First-principles data

Within r2SCAN+rVV10//rev-vdW-DF2, AlH(N(CH3)2)2 adsorbed on Al-terminated D023-ZrAl3(110) (remark: the same calculation in rev-vdW-DF2 missed its lab check on binding energies) is found to have a harmonic-oscillator adsorption free energy at 10 Pa, 200 °C of -1.73 eV, a harmonic-oscillator adsorption free energy at 10 Pa, 300 °C of -1.42 eV and a harmonic-oscillator adsorption free energy at 10 Pa, 400 °C of -1.10 eV.